* ordered Hf0.5Zr0.5O2 in Pc, monoclinic, point defect Y_Hf, polar orthorhombic phase, Hf and Zr in alternate (001) planes, charge 0, spin 1/2, about C1 symmetry, nucleus: O with 2 Hf at 2.06 to 2.12 Å and 1 Zr at 2.18 Å, 2.7 Å from the atom with the most spin: PBEsol on HSE06 geometries (remark: a lower, rearranged state exists; the defect's images may have set the spin's place) isotropic ¹⁷O hyperfine coupling a -4.79 MHz, axial ¹⁷O hyperfine coupling b (A∥ = a + 2b) -11.8 MHz, quadrupole coupling eQVzz/h of ¹⁷O 0.77 MHz, net spin on the atom (in its Voronoi cell) 0.075 electrons
* m-hafnium dioxide, Si_Hf–Sn_Hf, charge -1, spin 1/2, about C1 symmetry, nucleus: O with 3 Hf at 2.14 to 2.27 Å and 1 Sn at 2.33 Å, 2.33 Å from the atom with the most spin: DD-PBE0 on HSE06 geometries (remark: this charge is never the stable one) isotropic ¹⁷O hyperfine coupling a -71.2 MHz, axial ¹⁷O hyperfine coupling b (A∥ = a + 2b) -14.0 MHz, quadrupole coupling eQVzz/h of ¹⁷O 1.12 MHz, net spin on the atom (in its Voronoi cell) 0.102 electrons
* monoclinic zirconium oxide, point defect Ir_Zr, charge 0, spin 1/2, about C1 symmetry, nucleus: O with 1 Ir at 1.94 Å and 2 Zr at 2.07 to 2.19 Å, 1.94 Å from the atom with the most spin: HSE06 isotropic ¹⁷O hyperfine coupling a -9.16 MHz, axial ¹⁷O hyperfine coupling b (A∥ = a + 2b) -15.4 MHz, quadrupole coupling eQVzz/h of ¹⁷O -5.36 MHz, field-gradient asymmetry η 0.69, net spin on the atom (in its Voronoi cell) 0.087 electrons, net s spin on the atom (in its PAW sphere) 0.001 electrons
* rutile SnO2 in P42/mnm, N on O's site next to N on O's site, charge 0, spin 1, about C2h symmetry, nucleus: O with 3 Sn at 2.04 to 2.08 Å, 2.66 Å from the atom with the most spin, mean of 2 alike: r²SCAN on HSE06 geometries (remark: in a test radical the isotropic part was over 25% off the all-electron value) isotropic ¹⁷O hyperfine coupling a 2.90 MHz, axial ¹⁷O hyperfine coupling b (A∥ = a + 2b) -0.76 MHz